Calculations on the etch step *RuO3 + *Cl → RuO3Cl(g) (the Ru is an adatom, and takes Cl from the terrace) on Ru(0001) with 1.0 Cl/nm² on the terrace (1.01 nm² cell) with rev-vdW-DF2//r2SCAN+rVV10 (remark: not checked against measurements; the open-shell product is less sure) yield an overall reaction energy to the desorbed products of 6.17 eV.